First-principles data

BaFe4P4Zr (010) surface in No. 12, 5.7 Å thick layer
functional: PBE
remark: doubtful
density of electronic states g(E) within roughly 0.2 eV on either side of the Fermi level: 0.919 states/eV per atom

CaN2 (100) surface in No. 139, 7.1 Å thick layer
functional: r2SCAN
density of electronic states g(E) within roughly 0.2 eV on either side of the Fermi level: 0.473 states/eV per atom

C2TiV (110) surface in No. 123, 8.4 Å thick layer
functional: r2SCAN
density of electronic states g(E) within roughly 0.2 eV on either side of the Fermi level: 0.317 states/eV per atom

Pt2Cu3 in R-3m, (10-11) surface, 9.2 Å film
functional: PBEsol
density of electronic states g(E) within roughly 0.2 eV on either side of the Fermi level: 0.690 states/eV per atom